compound & case & theory & remark & Ga 2p chemical shift in binding energy, referenced to the average of all Ga sites in the defect-free film [eV] \\
\hline
amorphous Ga-Zn-O with Ga:Zn = 5:1 & Ga atom (neighbours O at 1.84, 1.89 and 1.90 Å; H at 1.53 Å; nearest metal Zn at 2.83 Å; 1.53 Å from the defect) at an O vacancy holding one H (charge +1; as H on metal; the missing O was bonded to 3 Ga; nearest metals Ga at 1.7 Å, Ga at 2.7 Å, Ga at 2.8 Å, Ga at 3.1 Å and Ga at 3.4 Å) & LAK ΔSCF on r²SCAN geometries & not checked against measurements; a learned potential made the glass; without the cell's charged background, about 0.2 eV higher per unit of positive charge & -0.12 \\
amorphous Ga2O3 & Ga atom (with a share of the trapped electrons; neighbours O at 1.92, 2.01, 2.01 and 2.11 Å; nearest metal Ga at 2.46 Å; 3.34 Å from the defect) at interstitial H (charge -1; as a hydroxyl; nearest metals Ga at 2.5 Å, Ga at 2.6 Å, Ga at 3.1 Å, Ga at 3.1 Å and Ga at 3.2 Å) & r²SCAN ΔSCF & not checked against measurements; a learned potential made the glass; metals trap two of the electrons; includes a lasting rearrangement of the glass; without the cell's charged background, about 0.2 eV higher per unit of positive charge & -1.01 \\